Computed values

O vacancy near the SiO2/polar-GaN interfaces, 1.2 Å into the amorphous SiO2 from interface 1, the Ga face, (0001), of GaN against SiO2, total charge 0, reaction: the O vacancy + H2 → 2 H on its cations; HSE06 + transition-state theory with a kT/h prefactor (remark: one path at one site in one model; not checked against measurements); log10 of the zero-point-corrected forward rate per second (at 125 °C): -8.0; log10 of the zero-point-corrected forward rate per second (at 400 °C): 0.8; log10 of the zero-point-corrected reverse rate per second (at 125 °C): -19.2; log10 of the zero-point-corrected reverse rate per second (at 400 °C): -5.8
SiO2/Si(001) interface with a Si dangling bond backed by two Si and one O (model 3), 0.7 Å into the Si from interface 2, total charge -1, reaction: Si-H + H in a bond of the channel → bare Si + H2; HSE06 + transition-state theory with a kT/h prefactor (remark: one path at one site in one model; the bonds that change differ from those named; more than one step, with one saddle converged; this method missed its lab check); log10 of the zero-point-corrected forward rate per second (at 125 °C): 1.3; log10 of the zero-point-corrected forward rate per second (at 400 °C): 6.3
oxygen vacancy near the interface between a HfO2/SiO2 stack and Si0.75Ge0.25(001) strained to the silicon lattice, 1.2 Å into the amorphous SiO2 from interface 1, the upper (001) face of Si0.75Ge0.25 against SiO2, total charge 0, reaction: Si-Si + H2O → Si-OH + H-Si; r²SCAN + transition-state theory with a kT/h prefactor (remark: one path at one site in one model; may include a change elsewhere in the stack; not checked against measurements); log10 of the zero-point-corrected forward rate per second (at 125 °C): 5.6; log10 of the zero-point-corrected forward rate per second (at 400 °C): 8.8; log10 of the zero-point-corrected reverse rate per second (at 125 °C): -20.8; log10 of the zero-point-corrected reverse rate per second (at 400 °C): -6.8
an O vacancy near the interface of SiO2 on the polar faces of 4H-SiC (model 3), 0.6 Å into the amorphous SiO2 from interface 2, the C face, (000-1), of 4H-SiC against SiO2, total charge 0, reaction: Si-C + H2 → Si-H + H-C; r²SCAN + transition-state theory with a kT/h prefactor (remark: one path at one site in one model; may include a change elsewhere in the stack; not checked against measurements); log10 of the zero-point-corrected forward rate per second (at 125 °C): -22.9; log10 of the zero-point-corrected forward rate per second (at 400 °C): -8.0; log10 of the zero-point-corrected reverse rate per second (at 125 °C): -14.1; log10 of the zero-point-corrected reverse rate per second (at 400 °C): -2.8